{"formula": "CsGaMo2O8", "sg": "P-3m1, #164", "xc": "HSE", "calculated band gap [eV]": 5.57}
{"formula": "NaRuBr6", "sg": "P42/m, #84", "xc": "HSE", "calculated band gap [eV]": 1.09}
{"formula": "La4PTe3", "sg": "R-3m, #166", "xc": "r²SCAN+rVV10", "calculated band gap [eV]": 0.00}
{"formula": "schafarzikite (FeSb2O4)", "xc": "HSE", "calculated band gap [eV]": 1.95}